DFT results

formula  case  theory  remark  result
otherwise H-covered Si(110)  band of the rock of SiH3 bonded to Si (2 modes per cell) at the reacting site after the step Si2H6(g) → Si2H5* + H* (at two bonded surface atoms (bare Si and bare Si)), 1.3 nm² cell  rev-vdW-DF2  the product may have lower forms  intensity-weighted band center in the harmonic approximation 494 cm^-1
hydroxylated α-cristobalite SiO2(101) (single silanols, 4.9 OH/nm²)  band of the Si-O stretch of OH bonded to Si (mixed with the motion of the slab's own bonds; the higher in wavenumber of 2 such; one mode per cell) at the reacting site after the step O-SiH3* + H2O → O-SiH2(OH)* + H2 (earlier: SiH3(NiPr2) binds at O-H and loses NiPr2 as HNiPr2), simulation cell of 1.6 nm²  rev-vdW-DF2  such values missed their lab check in r2SCAN+rVV10; the product may have lower forms  ω_harm 924 cm^-1